isolated Ti⁰–Rh⁰ atom pair, lowest electronic state obtained, classical binary collision, repulsive part of the potential only, titanium on rhodium at rest, incident energy in the lab frame / scalar-relativistic r²SCAN (remark: not checked against measurements) / Sn at 147 eV 230 eV Å² / Sn at 440 eV 450 eV Å² / Sn at 1465 eV 856 eV Å² / Sn at 4395 eV 1320 eV Å²
bare Ge(100), with buckled dimers (p(2×2)), etch step (*Ge)2(*GeBr)GeBr → (*Ge)2GeBr2 + *Ge (Br moving from its neighbour; once the site has reacted with 1 Br2), 1.28 nm² cell / rev-vdW-DF2//r²SCAN+rVV10 (remark: not checked against measurements; other bonds change too; the product isn't quite the equation's) / reaction energy 0.24 eV
clean NiSi(010) (Pnma setting, b the shortest axis), surface Ni atom (bonded to 5 Si, and to N of the adsorbate; 1.7 Å below the adsorbate-free surface's top heavy atom) beside reacted NO (split into N (on Ni and Si) and O (on Si)), θ = 0.89 nm⁻² / r²SCAN ΔSCF on r²SCAN+rVV10 geometries (remark: its lab check passed, but had no case like this; the thin slab distorts; the surface is metastable, as it has a lower form; its calibration, in a metal, may not carry over; other products may be lower) / Ni 2p3/2 XPS peak position on a Fermi-referenced binding-energy scale calibrated with one measured line 853.24 eV
amorphous Al2O3 on amorphous InGa3Zn2O8, Zn atom (bonded to 4 O at 1.92 to 2.06 Å; 1.7 Å into the amorphous InGa3Zn2O8 from the interface) in a stack / r²SCAN ΔSCF on HSE06 geometries (remark: atoms' shifts narrowly missed their lab check; one small model of the interface) / ΔEB(Zn 2p) referenced to the average line position inside the a-InGa₃Zn₂O₈ layer -0.16 eV
4H-SiC [P6₃mc], Sn substituting for C, 4H polytype, C(h) site, q = +2, no phonon-carrier scattering, defect concentration 1×10²⁰ cm⁻³ / PBEsol (partly with r²SCAN force constants) + T-matrix and Boltzmann transport (remark: the same calculation in r2SCAN missed its lab check on dopants that give free carriers; the defect's scattering is probably a little low; rough, as its electronic state depends on the k-points; the force constants are rough; sensitive to a small gap between the defect's levels) / mode-averaged phonon-defect scattering rate at 2 THz with only the interatomic force constants (IFCs) perturbed 2.8 ns⁻¹ / mode-averaged phonon-defect scattering rate at 3 THz with only the interatomic force constants (IFCs) perturbed 19 ns⁻¹ / mode-averaged phonon-defect scattering rate at 4 THz with only the interatomic force constants (IFCs) perturbed 93 ns⁻¹ / mode-averaged phonon-defect scattering rate at 6 THz with only the interatomic force constants (IFCs) perturbed 300 ns⁻¹ / mode-averaged phonon-defect scattering rate at 8 THz with only the interatomic force constants (IFCs) perturbed 190 ns⁻¹ / mode-averaged phonon-defect scattering rate at 12 THz with only the interatomic force constants (IFCs) perturbed 140 ns⁻¹
gas-phase ion-pair formation e⁻ + IrMeF3 → IrF3⁻ + CH3⁺ + e⁻ / CCSD(T)//ωB97X-D3(BJ) (remark: not checked against measurements; a ground state's spin is unsure) / 0 K thermochemical threshold energy 8.91 eV
excess Sc atom in non-crystalline SiO₂, charge state +3, averaged over the lowest-energy site in each cell / r²SCAN (remark: a learned potential made the glass) / QTAIM charge of Sc 2.17 e / net spin moment 0 Bohr magnetons
the aqueous cleavage of the Si-O bond of SiF3-OPO(OH)2 (a cluster model of phosphosilicate glass) by F⁻, 3 further explicit waters, etchant at 1 mol/L, associative path / ωB97M-V/C-PCM//B3LYP-D4 (remark: this method missed its lab check) / ΔG(separated reactants → reactant complex) at 25 °C -38.6 kJ mol⁻¹ / free energy of intermediate 1 (adduct) at 25 °C with respect to the separated reactants -51.6 kJ mol⁻¹ / Gibbs free energy of the second transition state (H transfer) relative to the separated reactants at 25 °C -40.6 kJ mol⁻¹ / G(INT2, adduct) − G(separated reactants) at 25 °C -58.1 kJ mol⁻¹ / ΔG(25 °C) for separated reactants → TS3 (H transfer accompanying Si–F formation) -53.1 kJ mol⁻¹ / G_rel of the 3rd intermediate (adduct, T = 25 °C, zero at isolated reactants) -83.2 kJ mol⁻¹
InAl7N8 [Cm], interstitial Cr, an ordered alloy, with chemical potentials relative to the elements of -1.55 eV for Cr / r²SCAN with HSE06 band edges (remark: a lower state may be missing; not checked against measurements) / defect formation energy of the +1 charge state for EF at the valence band edge 4.93 eV / defect formation energy of the 0 charge state for EF at the valence band edge 9.04 eV
gas-phase H₂O activation by W(CO)₅ through oxidative addition to yield WH(OH)(CO)₅ / transition-state theory with Eckart tunneling on ωB97M-V//ωB97X-D3(BJ) (remark: this method missed its lab check on rates; may be far slower at low pressure) / base-10 logarithm of the high-pressure-limit probability of reaction per collision at 100 °C -14.2 / base-10 logarithm of the high-pressure-limit probability of reaction per collision at 200 °C -12.0 / base-10 logarithm of the high-pressure-limit probability of reaction per collision at 300 °C -10.5 / base-10 logarithm of the high-pressure-limit probability of reaction per collision at 400 °C -9.4
hydroxylated wurtzite ZnO(0001), with 5.6 bridging OH per nm², C atom (in C2H6Ga; bonded to 3 H and Ga; one of 2 alike) of the adsorbed product of the step O-H* + GaMe3 → O-GaMe2* + CH4, coverage 0.92 per nm² / r²SCAN ΔSCF on r²SCAN+rVV10 geometries (remark: its lab check passed, but had no case like this; the slab has an unscreened polarization field; the slab's own field lowers the top's lines by roughly 0.2 eV against the substrate's; the product may have lower forms) / BE(C 1s) relative to E_vac of the surface prior to adsorption (single-line experimental calibration) 286.99 eV
amorphous phase of In-Ga-Zn-O with 1:3:6 cation stoichiometry, O atom (of a hydroxyl; neighbours Zn at 1.95 Å (which has 4 O), Zn at 2.00 Å (4 O), Zn at 2.33 Å (5 O); H at 0.976 Å; 0.98 Å from the defect) at interstitial H (charge -1; as a hydroxyl; nearest metals Zn at 2.3 Å, Zn at 2.4 Å, Ga at 2.4 Å, Zn at 2.7 Å and Zn at 2.9 Å) / LAK ΔSCF on r²SCAN geometries (remark: a learned potential made the glass; metals trap two of the electrons, and in HSE06 such forms are almost never as stable as charge +1; without the cell's charged background, about 0.2 eV higher per unit of positive charge) / O 1s core-level shift (CLS) from the mean O binding energy in the pristine film 1.60 eV
the reaction Al(CH3)* + H* → Al* + CH4* on Al-terminated θ-CuAl2(001) / harmonic transition-state theory on r²SCAN+rVV10//rev-vdW-DF2 (remark: the same calculation in rev-vdW-DF2 missed its lab check on barriers) / common logarithm of the rate constant of the back reaction in s⁻¹ per site, at 300 °C and unit coverages -5.0
HfO₂:(Gd,Ta) in the polar Pca2₁ phase, on 12.5% and 12.5% of cation sites respectively, stress-free, one SQS (Hf₂₄Gd₄Ta₄O₆₄), homogeneous switching, polar layers become spacers and spacers become polar / GGA-PBEsol (remark: not checked against measurements; another path to the same state is lower) / polarization switching barrier 66.6 meV per formula unit
interstitial H in amorphous In-Ga-Zn oxide (In:Ga:Zn = 3:2:1), charge -1, with H bonded to Ga at 1.59 Å, In at 2.26 Å, and 2.35 Å from the nearest O / r²SCAN (remark: a learned potential made the glass; this method's wavenumbers just missed their lab check) / highest H vibrational frequency in the harmonic approximation 1802 cm-1 / Bader atomic charge of H -0.45 e
amorphous Ta2O5 with 4.7 OH per nm², 3-hexyne adsorbed, 1.27 nm² cell / optB88-vdW//r²SCAN+rVV10 (remark: not checked against measurements; one patch of a glass that a learned potential made; the slab has a lower form) / adsorption energy for molecular (undissociated) adsorption, negative if favourable -1.10 eV
bare amorphous InGaZnO₄ substrate, surface Zn atom (bonded to 3 O, and to Cl of the adsorbate; 1.6 Å below the adsorbate-free surface's top heavy atom) beside intact adsorbed TiCl4, θ = 0.86 nm⁻² / r²SCAN ΔSCF on r²SCAN+rVV10 geometries (remark: its lab check passed, but had no case like this; one small patch, and a learned potential made the glass) / ΔBE(Zn 2p3/2) vs. the substrate peak 0.51 eV / Zn 2p3/2 BE shift from the substrate line (initial-state part only) 0.54 eV / Zn 2p3/2 final-state shift vs. the substrate line -0.03 eV
amorphous indium zinc oxide with an atomic In:Zn ratio of 1:2, O atom (of those within 4 Å) whose 1s level changes most at an O vacancy holding one H (charge +1) / r²SCAN ΔSCF (remark: not checked against measurements; a learned potential made the glass; some sites include a lasting rearrangement of the glass) / 1σ scatter in ΔEB(O 1s) over 6 sites 0.23 eV
gas-phase elimination of the SiH₃⁻ anion from Y(SiH₃)₃⁻ to leave Y(SiH₃)₂ / ωB97M-V//ωB97X-D3(BJ) (remark: not checked against measurements) / 0 K dissociation energy 2.77 eV
reaction Rh(chd)* → Rh(cyclo[CH2CHCHCHCHCH])* + H* on Rh(111), chd: 1,3-cyclohexadiene / harmonic transition-state theory on RPBE//rev-vdW-DF2 / log10 of the forward rate constant in s⁻¹ at 200 °C 1.8 / log10 of the forward rate constant in s⁻¹ at 300 °C 3.5 / log10 of the forward rate constant in s⁻¹ at 400 °C 4.8 / common logarithm of the rate constant of the back reaction in s⁻¹ per site, at 300 °C and unit coverages 5.8
cubic RhAl [Pm3̄m], freestanding 1.05-nm-thick (110)-oriented thin film, thickness: 5 atomic layers, adsorbate: H (ordered, top side only), coverage: 8 atoms/nm² / r²SCAN (remark: this method missed its lab check on elements' work functions) / mean work function φ (upper and lower surfaces) 4.89 eV
clean (0001) surface of ruthenium, reaction C3H7O* → C3H6 + O* + H* at a full inhibitor layer of isopropanol (bound by iPrOH → C3H7O* + ½ H2; 3.8 per nm²), 1.57 nm² supercell / r²SCAN+rVV10 (remark: the saddle may be that of another motion) / Bader partial charge on the reacting Ru atom in the transition-state structure 0.20 e / Bader partial charge on the reacting C atom in the transition-state structure 0.00 e / Bader partial charge on the reacting O atom in the transition-state structure -0.92 e
isolated Sn⁰–I⁰ atom pair, most stable electronic state found, E = 0 for the dissociated atoms / scalar-relativistic CCSD(T) (remark: not checked against measurements; less sure, as one determinant describes the pair poorly) / pair interaction energy at an interatomic distance of 0.8 Å 767.5 eV
bare W(110), reaction SiH3(NiPr2) → SiH3* + NiPr2* (SiH3(NiPr2) = (diisopropylamino)silane), 1.13 nm² cell / r²SCAN+rVV10 (remark: this method missed its lab check on barriers) / activation barrier relative to the adsorbed state 0.57 eV / ETS relative to the separated reactants -3.14 eV